Calculated properties

* Ba4B2ON4 (space group C2/m): r2SCAN meta-GGA density 4.79 g/cm3, E_hull (compound itself excluded from the hull) 105 meV/atom, cohesive energy 5.27 eV atom⁻¹ [experimental value: Ba4B2ON4 (orthorhombic): density 5.081 g/cm³ (calculated from X-ray cell)]